Simulation summary

PET-OMat-S (machine-learned potential) predicts that Ir2Rh4Al3Ga3 [Pmmm, orthorhombic] (2 + 2 superlattice) has an atomic volume of 13.8 A^3/atom.

DFT (r2SCAN) gives LaPdGa2Ge [Imm2, orthorhombic] an E_form of -0.78 eV/atom.

DFT-PBEsol predicts that Pt2Ni [I4/mmm, tetragonal] has an E_form of -0.07 eV/atom.

Stillinger-Weber (force field) gives Zn2Hg4TeSSe4 [Cm, monoclinic] (1 + 1 superlattice) an atomic volume of 26.6 A^3/atom.